First-principles data

crystal, space group, case, theory, remark, result
Al3PdSr, -, "(100) film, about 13 Å thick", DFT-PBEsol, -, theoretical band gap 0.0 eV
Au9Ti(010) surface, No. 12, 4.0 Å film, DFT-HSE06, doubtful, density of states within about 0.2 eV of the Fermi level 0.312 states/eV per atom
Ag3Te2, No. 3, "indium-for-silver substitution (10-fold site), 1 in 18", DFT-HSE06, -, substitution energy -0.9 eV
BaBr2H4O2(001) surface, No. 15, 3.8 Å film, DFT-PBEsol, -, theoretical band gap 4.2 eV
TaMo7, P4/mmm, "neutral Mo vacancy (site 3 of 4), 32-atom cell, Ta-rich", r²SCAN+SOC, doubtful: it includes the strain energy of another functional's geometry, defect formation energy 3.6 eV
CS2SeY4, No. 10, "bromine-for-sulfur substitution (site 2 of 2), 1 in 8", DFT (LDA), -, density of states within about 0.4 eV of the Fermi level 0.304 states/eV per atom
NiRuSi3Ta, No. 8, -, mBEEF, -, density of states within about 0.4 eV of the Fermi level 0.371 states/eV per atom
Al6NbTi(010) surface, No. 12, 7.6 Å film, DFT-PBEsol, -, work function 4.4 eV
Ba2AuO2Br, R-3m, "neutral Au-on-Br antisite, 24-atom cell", ωB97X, -, theoretical widest gap near the Fermi level 7.824 eV; theoretical gap between filled and empty levels 7.824 eV
HfMoSi4, P4/mmm, "(110) surface, 4.5 Å film", TM, -, surface energy 2.1 J/m²
AlGaMgO4, No. 12, "neutral missing gallium atom, 42-atom cell", DFT-PBEsol, -, theoretical widest gap near the Fermi level 3.686 eV; theoretical gap between filled and empty levels 0.000 eV
C2Mo3N2Zr(010) surface, No. 12, 7.4 Å film, DFT-r2SCAN, -, mean distance to the nearest neighbour 2.074 Å; distance between the film's outermost nuclei 6.260 Å; shortest distance between two atoms 1.981 Å
ordered Mg0.2Cd0.6Hg0.2Se0.2Te0.8, No. 1, -, DFT-PBEsol, -, mean electron mass 0.06 electron masses
BeSb2Sn, -, "(110) film, about 11 Å thick (on the ordered crystal's own axes), with Bi for the outermost Sb", v2-sregTM, -, density of states within about 0.2 eV of the Fermi level 0.075 states/eV per atom
wurtz-stannite Ag2CdGeS4, -, "phosphorus-for-sulfur substitution (site 1 of 3), 1 in 16", DFT-PBEsol, "doubtful: the moment doesn't fit the electron count, so bands are partly filled on this k-mesh", net spin moment of the cell 0.852 μB; largest spin moment on one atom 0.204 μB
Cu3Nb2Si, No. 194, -, DFT-r2SCAN, -, density of states within about 0.4 eV of the Fermi level 0.903 states/eV per atom
Al4CuPt(001) surface, No. 12, 21.1 Å film, DFT-PBEsol, -, surface energy 1.9 J/m²
Co3FePd3(010) surface, No. 44, 3.5 Å film, DFT-r2SCAN, -, work function 4.5 eV
FeGa2Y8(100) surface, No. 12, 8.5 Å film, DFT-PBEsol, -, density of states within about 0.2 eV of the Fermi level 0.866 states/eV per atom
K3Nb2O9Ti, No. 164, "neutral niobium antisite on the potassium site (site 2 of 2), 30-atom cell, from the pure elements", DFT-HSE06, doubtful: it includes the strain energy of another functional's geometry, defect formation energy -3.7 eV
AsNiZn, No. 216, "silver-for-nickel substitution, 1 in 8", DFT-r2SCAN, -, density of states within about 0.4 eV of the Fermi level 0.359 states/eV per atom
Mn2CoO6, P-31m, "sheet, 2 layers", HSE06+D3(BJ), -, theoretical band gap 2.8 eV
CaMgSb2, -, "(100) film, about 9 Å thick ({100} on the underlying tetragonal axes), with Cd for the outermost Mg", DFT-HSE06, -, electron affinity 3.8 eV
Cd2HgMg3Te6, No. 8, -, DFT-r2SCAN, -, lattice constant a 17.05 Å; lattice constant b 4.611 Å; lattice constant c 10.96 Å